Computed values

Formula; Space group; Case; Functional; Remark; Result
Ge1 Sc2 Te1; R3m; -; DFT-HSE06; -; mean density of states in a window of roughly ±0.2 eV centred on E_F 0.119 states/eV per atom
C2 K2 Mg1 O6; R-3m; -; HSE06+BSE; -; "electron–hole binding energy of the lowest direct excitonic state 2.591 eV; index of refraction at 589 nm (excitons included) 1.663"
Al1 Ir1 S1; Pmn21; -; MACE-MPA-0 (machine-learned potential); -; "polycrystalline shear modulus in the Voigt-Reuss-Hill approximation 46.53 GPa; Young's modulus (Voigt–Reuss–Hill average) 122.8 GPa; Poisson's ratio (Voigt–Reuss–Hill average) 0.320; isotropic aggregate V_P 4.568 km/s; speed of sound (shear waves, polycrystal) 2.353 km/s; Θ_D (elastic) 307.8 K"
C2 Mo3 Sn2 Ti1; P3m1; -; PET-OMAD-S (machine-learned potential); -; atomic volume 14.4 Å³ per atom
Mg2 S1 Se4 Te1 Zn4; P1; -; DFT-PBEsol; -; "mean electronic dielectric constant ε_∞ 6.450; polarization-averaged long-wavelength refractive index 2.540"
N4 Si2 Sr1 Zn1; I-4; -; DFT-PBEsol; -; "second-order elastic constant C13 126.0 GPa; second-order elastic constant C33 144.0 GPa; second-order elastic constant C44 91.06 GPa; Poisson's ratio (Voigt–Reuss–Hill average) 0.307; isotropic aggregate V_P 7.092 km/s; speed of sound (shear waves, polycrystal) 3.740 km/s"
La1 N6 W2 Y1; Amm2; -; HSEsol+SOC; -; calculated bandgap 2.01 eV
Ca6 Ge1 O8; Fm-3m; -; r2SCAN+rVV10; doubtful: it includes the strain energy of another functional's geometry; formation energy -3.04 eV/atom
Bi1 Li1 S2; R-3m; +1.5% equibiaxial strain in (0001); DFT-r2SCAN; -; "elastic strain energy 3.185 meV atom⁻¹; mean in-plane stress (negative in compression) 1.631 GPa"
Nb2CoNi5; C222; -; DFT-PBEsol; -; formation energy -0.28 eV/atom
Co1 Mn1 Ni2; R-3m; -; PET-OMat-S (machine-learned potential); without LO-TO splitting; maximum zone-center phonon frequency (no LO-TO splitting) 281 1/cm
Cd1 Ga1 Zr4; I422; -; DFT-HSE06; -; lowest zone-center optical phonon frequency (negative if imaginary) 99.31 1/cm